Calculated properties

- palmierite-type strontium orthovanadate: r2SCAN (remark: doubtful) orientationally averaged effective hole mass (harmonic average) 2.208 m_e
- WMo₂S₆ in P3m1, +2% strain along the [11-20] axis, no transverse cell relaxation: PBEsol orientationally averaged effective hole mass (harmonic average) 0.630 m_e
- La2LuAlO6 in C2/m, -3.6% uniaxial strain along [010]: LAK (remark: doubtful) orientationally averaged effective hole mass (harmonic average) 1.286 m_e
- natrite (soda ash): r2SCAN (remark: doubtful) orientationally averaged effective hole mass (harmonic average) 3.040 m_e
- Y₂Si₂O₇ (yttrium pyrosilicate) in P2₁/m, +2% strain along the [100] axis, no transverse cell relaxation: PBE orientationally averaged effective hole mass (harmonic average) 4.873 m_e
- Cu₂SiP₂Cl₂ in Fmm2: PBE (remark: doubtful) orientationally averaged effective hole mass (harmonic average) 0.459 m_e
- WS2, sheet: LDA orientationally averaged effective hole mass (harmonic average) 0.413 m_e, in-plane ⟨Y_2D⟩ 152.2 N/m
- SnSi3O8 in C2, on the lattice of GeSi3O8: PBEsol (remark: doubtful) orientationally averaged effective hole mass (harmonic average) 3.588 m_e
- ordered GaP₀.₄As₀.₆ in R3m, ε_[11-20] = +2.25%, uniaxial: PBE+D3(BJ) orientationally averaged effective hole mass (harmonic average) 0.118 m_e
- ScGe₂SbS₅ in P3m1: GLLB-SC orientationally averaged effective hole mass (harmonic average) 0.659 m_e
- TiSiO4 in Cmmm: LDA orientationally averaged effective hole mass (harmonic average) 1.725 m_e, G_VRH 154.8 GPa, Hill Young's modulus E_H 391.2 GPa, VRH Poisson's ratio 0.264, longitudinal acoustic velocity (polycrystalline average) 10.54 km/s
- ordered LiTa₀.₅Nb₀.₅O₃ in R-3, +0.8% (0001) biaxial strain: PBE orientationally averaged effective hole mass (harmonic average) 1.757 m_e
- SrPbTiSnO₆ in R3m, ε_[0001] = +1.5%, uniaxial: PBE (remark: doubtful) orientationally averaged effective hole mass (harmonic average) 1.370 m_e
- LaYNb₂O₈ in P2, +1.5% (100) biaxial strain, out-of-plane dimension fixed: PBEsol orientationally averaged effective hole mass (harmonic average) 1.907 m_e, strain energy per atom 5.258 meV per atom, mean in-plane stress (negative in compression) 4.695 GPa
- ScInSi₂O₇ in C2, at 3 GPa: PBEsol orientationally averaged effective hole mass (harmonic average) 2.172 m_e
- ordered Ga₀.₅Al₀.₅P₀.₃₇₅As₀.₆₂₅ in Pm, ε_[010] = +0.8%, uniaxial: r2SCAN orientationally averaged effective hole mass (harmonic average) 0.275 m_e